First-principles data

Within r²SCAN, ordered Mg0.5Cd0.5Te0.75S0.25 in No. 8 is found to have a hole mass (harmonic mean over directions) of 0.380 m_e, a shear modulus (Hill average) of 15.02 GPa, a Young's modulus (Hill average) of 40.35 GPa, an energy of mixing from MgCdTe2 and MgCdS2 in the Cm structure of 24.98 meV/atom, a Poisson's ratio (Hill average) of 0.343 and a longitudinal speed of sound in a polycrystal of 3.726 km/s.